Calculated properties

## HfSiC2 (space group R3m), uniaxially strained by +2% along [0001], zero transverse strain
r2SCAN meta-GGA results
elastic strain energy: 6.124 meV atom⁻¹
longitudinal stress in uniaxial tension (+) or compression (−): 7.449 GPa

## AuYGe (space group P63mc), fixed LuAuGe cell
r2SCAN meta-GGA results
remark: doubtful
DOS near EF (about ±0.2 eV): 0.107 states/eV per atom

## α-CsCl
PET-OMAD-S (machine-learned potential) results
Voigt–Reuss–Hill shear modulus: 10.53 GPa
Young's modulus E in the Hill approximation: 26.44 GPa
c11: 36.80 GPa
c12: 8.64 GPa
c44: 8.65 GPa
νH: 0.256
observed: shear modulus 10 GPa (cubic, 293 K, polycrystal average from single-crystal data), Young's modulus 25 GPa, C11 36.44 GPa (single crystal, 298 K), C12 9.2 GPa (CsCl structure, single crystal, 298 K, adiabatic, ultrasonic), C44 8 GPa (CsCl type, 298 K), Poisson's ratio 0.265 (CsCl type, 286 K, Hill average from single-crystal constants, ultrasonic pulse)

## zinc-blende AlAs (space group F-43m), [110] axis strained uniaxially by -1.5%
DFT (PBEsol) results
polycrystalline longitudinal elastic wave velocity vl: 5.850 km s⁻¹
transverse elastic wave velocity in the polycrystal: 3.261 km s⁻¹
θD from elastic constants: 381.7 K
observed: unstrained AlAs (F-43m): longitudinal speed of sound 5.7 km/s (approximate, derived from GaAs/AlAs superlattice line frequencies with elastic model, along growth axis, Raman folded acoustic phonons); unstrained AlAs (cubic, F-43m): Debye temperature 417 K (300 K)